Computed values

Formula & Symmetry & Case & Functional & Result \\
\hline
ScRu$_2$Ge$_2$ & I4/mmm, No. 139 & Ga-for-Ge substitution (Ga$_{Ge}$), 25% Ga & PBEsol+DMFT & largest persistent d-electron local moment in the paramagnet 0.080 Bohr magnetons; highest instantaneous on-site magnetic moment of the d electrons 1.454 Bohr magnetons \\
ScRu2P2 & I4/mmm & neutral Sc vacancy, 25-atom cell & PBEsol+DMFT & largest persistent d-electron local moment in the paramagnet 0.060 Bohr magnetons; highest instantaneous on-site magnetic moment of the d electrons 1.437 Bohr magnetons \\
Ba$_2$Cu$_3$O$_5$ & Cmmm, No. 65 & - & PBEsol+DMFT & largest persistent d-electron local moment in the paramagnet 0.363 Bohr magnetons; highest instantaneous on-site magnetic moment of the d electrons 0.909 Bohr magnetons; m*/m$_{band}$ 3.220 \\
MoCoP & Pnma, No. 62 & - & PBEsol+DMFT & largest persistent d-electron local moment in the paramagnet 0.116 Bohr magnetons; highest instantaneous on-site magnetic moment of the d electrons 1.753 Bohr magnetons \\
CrAg$_3$Se$_4$ & P$\bar{4}$3m, No. 215 & Zn-for-Ag substitution (Zn$_{Ag}$), 1 in 12 & PBEsol+DMFT & largest persistent d-electron local moment in the paramagnet 2.151 Bohr magnetons; highest instantaneous on-site magnetic moment of the d electrons 2.698 Bohr magnetons \\
Ti4CO3 & Pm-3m & - & PBEsol+DMFT & largest persistent d-electron local moment in the paramagnet 0.358 Bohr magnetons; highest instantaneous on-site magnetic moment of the d electrons 1.604 Bohr magnetons; m*/m$_{band}$ 1.368 \\
TiW$_2$ & I4/mmm, No. 139 & (001) slab, 9.5 Å film & PBEsol+DMFT & largest persistent d-electron local moment in the paramagnet 0.097 Bohr magnetons; highest instantaneous on-site magnetic moment of the d electrons 1.585 Bohr magnetons; m*/m$_{band}$ 1.021 \\
Ni$_3$Bi$_2$Se$_2$ & I2$_1$3, No. 199 & - & PBEsol+DMFT & largest persistent d-electron local moment in the paramagnet 0.021 Bohr magnetons; highest instantaneous on-site magnetic moment of the d electrons 0.976 Bohr magnetons \\
Co$_2$FeSi & Fm$\bar{3}$m, No. 225 & Zr-for-Fe substitution (Zr$_{Fe}$), 1 in 8 & PBEsol+DMFT & largest persistent d-electron local moment in the paramagnet 2.462 Bohr magnetons; highest instantaneous on-site magnetic moment of the d electrons 2.679 Bohr magnetons \\
Mo3VSeTe7 & P3m1 & Sb substituting for Te (site 6 of 7), 1 in 21 & PBEsol+DMFT & largest persistent d-electron local moment in the paramagnet 0.974 Bohr magnetons; highest instantaneous on-site magnetic moment of the d electrons 2.102 Bohr magnetons \\
YTi2Ru3 & P4/mmm & (110) surface, 4.4 Å film & PBEsol+DMFT & largest persistent d-electron local moment in the paramagnet 0.119 Bohr magnetons; highest instantaneous on-site magnetic moment of the d electrons 1.551 Bohr magnetons; m*/m$_{band}$ 1.145 \\
Fe$_2$Co$_2$Pd & I4/mmm, No. 139 & - & PBEsol+DMFT & largest persistent d-electron local moment in the paramagnet 2.047 Bohr magnetons; highest instantaneous on-site magnetic moment of the d electrons 2.479 Bohr magnetons \\
CuClI & P$\bar{1}$, No. 2 & - & PBEsol+DMFT & largest persistent d-electron local moment in the paramagnet 0.014 Bohr magnetons; highest instantaneous on-site magnetic moment of the d electrons 0.308 Bohr magnetons; m*/m$_{band}$ 1.004 \\
Li$_2$NiO$_6$I & R3, No. 146 & neutral vacant Li site (Va$_{Li}$) (6-fold site), 40-atom cell & PBEsol+DMFT & largest persistent d-electron local moment in the paramagnet 0.877 Bohr magnetons; highest instantaneous on-site magnetic moment of the d electrons 1.391 Bohr magnetons \\
ScFeIrRh & F-43m & - & PBEsol+DMFT & largest persistent d-electron local moment in the paramagnet 2.967 Bohr magnetons; highest instantaneous on-site magnetic moment of the d electrons 3.095 Bohr magnetons \\
La$_2$RhCo$_3$As$_4$ & C222, No. 21 & Si-for-As substitution (Si$_{As}$) (site 1 of 3), 1 in 12 & PBEsol+DMFT & largest persistent d-electron local moment in the paramagnet 0.696 Bohr magnetons; highest instantaneous on-site magnetic moment of the d electrons 1.546 Bohr magnetons \\
Ta2MoO6 & P42/mnm & (001) surface, 4.3 Å film & PBEsol+DMFT & largest persistent d-electron local moment in the paramagnet 1.618 Bohr magnetons; highest instantaneous on-site magnetic moment of the d electrons 2.088 Bohr magnetons \\
Ta$_2$Mo & I4/mmm, No. 139 & (110) slab, 4.5 Å film & PBEsol+DMFT & largest persistent d-electron local moment in the paramagnet 0.084 Bohr magnetons; highest instantaneous on-site magnetic moment of the d electrons 1.739 Bohr magnetons; m*/m$_{band}$ 1.028 \\
AlB2-type CrB2 & P6/mmm & Sn substituting for Cr, 25% Sn & PBEsol+DMFT & largest persistent d-electron local moment in the paramagnet 1.942 Bohr magnetons; highest instantaneous on-site magnetic moment of the d electrons 2.631 Bohr magnetons \\
RuWO5 & Pmma & - & PBEsol+DMFT & largest persistent d-electron local moment in the paramagnet 0.239 Bohr magnetons; highest instantaneous on-site magnetic moment of the d electrons 1.554 Bohr magnetons; m*/m$_{band}$ 1.230 \\
Nb$_4$VN$_5$ & P$\bar{6}$m2, No. 187 & O-for-N substitution (O$_{N}$) (site 2 of 3), 1 in 20 & PBEsol+DMFT & largest persistent d-electron local moment in the paramagnet 0.081 Bohr magnetons; highest instantaneous on-site magnetic moment of the d electrons 1.691 Bohr magnetons \\
α-nickel(II) molybdate & C2/m, No. 12 & Fe-for-Ni substitution (Fe$_{Ni}$) (site 2 of 2), 1 in 4 & PBEsol+DMFT & largest persistent d-electron local moment in the paramagnet 3.769 Bohr magnetons; highest instantaneous on-site magnetic moment of the d electrons 3.808 Bohr magnetons \\
ordered Ta$_{0.375}$Nb$_{0.625}$ & P4/mmm, No. 123 & (110) slab, 4.6 Å film & PBEsol+DMFT & largest persistent d-electron local moment in the paramagnet 0.138 Bohr magnetons; highest instantaneous on-site magnetic moment of the d electrons 1.753 Bohr magnetons; m*/m$_{band}$ 1.086 \\
FePd$_3$ & C2/m, No. 12 & Cd-for-Pd substitution (Cd$_{Pd}$) (site 3 of 3), 1 in 24 & PBEsol+DMFT & largest persistent d-electron local moment in the paramagnet 3.016 Bohr magnetons; highest instantaneous on-site magnetic moment of the d electrons 3.119 Bohr magnetons \\
Co$_6$Al$_5$Ge & Cmmm, No. 65 & (010) slab, 6.0 Å film & PBEsol+DMFT & largest persistent d-electron local moment in the paramagnet 0.222 Bohr magnetons; highest instantaneous on-site magnetic moment of the d electrons 1.373 Bohr magnetons; m*/m$_{band}$ 1.484 \\
SrLa$_2$RuO$_6$ & R$\bar{3}$, No. 148 & - & PBEsol+DMFT & largest persistent d-electron local moment in the paramagnet 1.736 Bohr magnetons; highest instantaneous on-site magnetic moment of the d electrons 2.088 Bohr magnetons \\
MnFe$_4$Co$_3$ & R$\bar{3}$m, No. 166 & neutral vacant Mn site (Va$_{Mn}$), 32-atom cell & PBEsol+DMFT & largest persistent d-electron local moment in the paramagnet 3.331 Bohr magnetons; highest instantaneous on-site magnetic moment of the d electrons 3.547 Bohr magnetons \\
LaPd$_2$O$_4$ & I4$_1$/a, No. 88 & neutral vacant Pd site (Va$_{Pd}$), 28-atom cell & PBEsol+DMFT & largest persistent d-electron local moment in the paramagnet 0.245 Bohr magnetons; highest instantaneous on-site magnetic moment of the d electrons 1.190 Bohr magnetons \\
LaRh3Ga2 & P6/mmm & Hg substituting for Ga, 8.33% Hg & PBEsol+DMFT & largest persistent d-electron local moment in the paramagnet 0.046 Bohr magnetons; highest instantaneous on-site magnetic moment of the d electrons 1.192 Bohr magnetons \\
Mn$_2$IrCo$_2$PtAl$_2$ & P$\bar{4}$m2, No. 115 & Ru-for-Ir substitution (Ru$_{Ir}$), 1 in 4 & PBEsol+DMFT & largest persistent d-electron local moment in the paramagnet 3.575 Bohr magnetons; highest instantaneous on-site magnetic moment of the d electrons 3.733 Bohr magnetons \\
Ti$_2$NiP & P2$_1$/m, No. 11 & - & PBEsol+DMFT & largest persistent d-electron local moment in the paramagnet 0.138 Bohr magnetons; highest instantaneous on-site magnetic moment of the d electrons 1.629 Bohr magnetons; m*/m$_{band}$ 1.202 \\
cubic BaMoO$_3$ & - & - & PBEsol+DMFT & largest persistent d-electron local moment in the paramagnet 0.472 Bohr magnetons; highest instantaneous on-site magnetic moment of the d electrons 1.789 Bohr magnetons \\